Computed values

| formula | space group | method | remark | ΔH_f [eV atom⁻¹] |
|---|---|---|---|---|
| LaIrAl6 | P4/mmm, no. 123 | PET-MAD-S 1.6 (machine-learned potential) | - | -0.59 |
| MgCu5 | P6/mmm, no. 191 | HSE | - | 0.00 |
| Mg2Zn2SeTe3 | Cm, no. 8 | r²SCAN | - | -0.87 |
| AlClBr2 | P1, no. 1 | LDA | doubtful: it includes the strain energy of another functional's geometry | -1.56 |